First-principles data

Crystal; Space group; Case; Functional; Remark; Result
C8H4N2; P21/c; at 3 GPa; HLE17; -; calculated Eg (direct) 3.203 eV
CuGa2NaTe4; I-42m; -; HSE; -; calculated Eg (direct) 0.713 eV
Hf2Se6Sn; C2/m; -; r2SCAN+rVV10; -; calculated Eg (direct) 1.114 eV
La3S7Ta; Cmcm; +3% biaxial strain in the (001) plane, other dimensions held; mBEEF; -; calculated Eg (direct) 1.589 eV
As4Ga6InP3; R3m; +3% biaxial strain in the (0001) plane, other dimensions held; HSE; -; calculated Eg (direct) 1.103 eV
SrN6; P21/m; -; GGA-PBEsol; -; calculated Eg (direct) 3.850 eV
CsIn4I5; R-3m; -; PBEsol0; -; "calculated Eg (direct) 2.501 eV; isotropic shear modulus μ (Hill approximation) 6.10 GPa; Hill-averaged Young's modulus 16.22 GPa; c11 23.74 GPa; c12 9.01 GPa; c13 14.24 GPa"
Pb2BiNbO6; R3; -; HLE17; -; calculated Eg (direct) 2.736 eV
SrSnV2O8; P-3m1; -; HSE; doubtful: the cell's symmetry or starting geometry may have kept it from a lower structure; calculated Eg (direct) 4.921 eV
BaLi2Nb2O7; I4/mmm; -; HSE; -; calculated Eg (direct) 3.372 eV
Ba2GeO2S2; P21/m; -; HSE; -; calculated Eg (direct) 4.046 eV
C4H5IN2O; P-1; -3% biaxial strain in the (010) plane; r2SCAN+D3(BJ)-ATM; -; calculated Eg (direct) 3.914 eV
AlBaLaO4; Imma; -; HSE; -; calculated Eg (direct) 3.511 eV
La3Lu2O9Y; P3m1; -3% biaxial strain in the (10-10) plane; GGA-PBEsol; -; calculated Eg (direct) 3.654 eV
beta-acetonitrile (C2H3N); Cmc21; at 1 GPa; HSE12; -; "calculated Eg (direct) 8.703 eV; reciprocal of the direction-averaged inverse hole effective mass 1.677 mₑ"
C12H24N2Te2; P-1; -; r2SCAN+D3(BJ)-ATM+SOC; -; calculated Eg (direct) 1.037 eV